Calculations on the band of the symmetric Si-C stretch of CH3 bonded to Si (one mode per cell) at the reacting site before the step SiMe3* → SiMe2* + Me* (earlier: SiMe3(NMe2) dissociates at its bond to NMe2) on bare Al(111) surface (1.1 nm² cell) with DFT (PBEsol) (remark: not checked against measurements) yield a surface-normal component of the infrared intensity per cell of 6.8 km/mol.
Calculations on gaseous YCl2(thf) (name: dichloro(tetrahydrofuran)yttrium) with ωB97M-V//ωB97X-D3(BJ) (remark: not checked against measurements) yield an ionization energy (adiabatic) of 5.20 eV.
With harmonic transition-state theory on r2SCAN+rVV10//rev-vdW-DF2, we obtain for the elementary step *WCl5 + *AlH3Cl → *WHCl5 + *AlH2Cl on the W(110) surface (remark: the same calculation in rev-vdW-DF2 missed its lab check on barriers; the path's real top is probably higher; only an estimate, as no saddle converged) a base-10 logarithm of the per-site forward rate constant in s⁻¹ at 200 °C and unit coverages of 1.9, a base-10 logarithm of the per-site forward rate constant in s⁻¹ at 300 °C and unit coverages of 3.6 and a base-10 logarithm of the per-site forward rate constant in s⁻¹ at 400 °C and unit coverages of 4.9.
Calculations on the band of the O-H stretch of OH bonded to Ga and In (one mode per cell) at the reacting site before the step O-HfCl3* + H2O → O-HfCl2(OH)* + HCl (earlier: HfCl4 binds at O-H and loses Cl as HCl) on amorphous InGaZnO4 surface carrying 6.9 × 10¹⁴ OH/cm² (1.2 nm² cell) with DFT (PBEsol) (remark: not checked against measurements; one small patch, and a learned potential made the glass; other bonds also changed, which the equation doesn't show; rough, from few k-points) yield an infrared band strength per cell, summed over the two in-plane axes of 89 km/mol.
Calculations on the band of the umbrella of CH3 bonded to N (2 modes per cell) at the reacting site before the step NMe2* + H* → HNMe2 (earlier: HNMe2 dissociates at a bond to H) on bare Rh(111) surface (1.0 nm² cell) with rev-vdW-DF2 (remark: such values missed their lab check in r2SCAN+rVV10) yield an intensity-weighted band center in the harmonic approximation of 1396 cm⁻¹.
Calculations on an O atom (of a hydroxyl; neighbours Ga at 1.99 Å (which has 6 O), In at 2.13 Å (4 O); H at 0.987 Å; 0.99 Å from the defect) at interstitial H (charge -1; as a hydroxyl; nearest metals Ga at 2.7 Å, Ga at 2.7 Å, In at 2.8 Å, In at 2.8 Å and Ga at 3.2 Å) in non-crystalline In-Ga oxide of metal composition In:Ga = 3:1 with DFT (r2SCAN) (remark: such values missed their lab check; a learned potential made the glass; metals trap two of the electrons, and in HSE06 such forms are almost never as stable as charge +1; includes a lasting rearrangement of the glass) yield a ¹⁷O QCC (C_Q) of 5.36 MHz and a quadrupolar asymmetry of 0.54.
With r2SCAN+rVV10, we obtain for Al-doped polar orthorhombic ZrO2 (Pca2₁) with Al on 12.5% of cation sites, compensating vacancies on 3.12% of O sites, and the dopants filling adjacent cation planes normal to b in turn (stress-free, Zr28Al4O62 cell) (remark: the polar phase is strongly distorted) a mean polar displacement of the anions from their fluorite sites of 0.151 Å.
With DFT (r2SCAN), we obtain for Au on Ge's site at the Lomer edge dislocation in Ge [Fd-3m] (Burgers vector 1/2⟨110⟩, line along ⟨110⟩, glide plane (001), core structure: 5/7 ring, one defect per 16.1 Å of line) (remark: the crystal between the cell's cores is strongly sheared) a nearest-neighbor distance of Au at the dislocation core, charge state -1 of 2.48 Å, a net atomic charge of Au at the dislocation core from Löwdin population analysis, charge state -1 of 0.66 e, a distance from the dislocation core center to the most stable site, q = -1 of 4.9 Å and a Voronoi excess volume, before segregation, of its most favourable core site at charge -1 of 2.5 %.